At the HISS level, a C dangling bond (backed by three Si) near the interface of SiO2 on the polar faces of 4H-SiC (0.8 Å into the 4H-SiC from interface 2, the C face, (000-1), of 4H-SiC against SiO2, total charge -1, reaction: C-H + H in a bond of the channel → bare C + H2) (remark: one path at one site in one model; the bonds that change differ from those named; an end point may not be fully relaxed; the path dips below its end; the reactants have a lower arrangement; the same calculation in HSE06 missed its lab check) shows an energy of reaction (final minus initial state) of -2.26 eV.